DFT results

compound  symmetry  method  formation enthalpy [eV per atom]
Hg2MoO4·H2O  P1  r2SCAN  -1.22
Ca5MgTi6O18 (calcium magnesium titanium oxide)  Pmc21  r2SCAN  -3.39